{"formula": "CsCl-type RuZr", "xc": "DFT (PBE)", "density of states within about 0.4 eV of the Fermi level [states/eV per atom]": 0.358}
{"formula": "M'-yttrium tantalate", "case": "(010) face, 5.5 Å thick layer", "xc": "PBE0@PBE", "electron affinity [eV]": 1.95}
{"formula": "Al₂GaP₃", "sg": "P3m1, trigonal", "case": "(112̄0) face, 5.8 Å thick layer", "xc": "PET-MAD-S 1.6+D3(BJ) (machine-learned potential)", "surface energy [J/m2]": 1.17}
{"formula": "3C-SiC", "sg": "F-43m", "case": "(110) surface, 7.7 Å film, hydrogen-capped", "xc": "r2SCAN meta-GGA", "ionization energy [eV]": 5.29}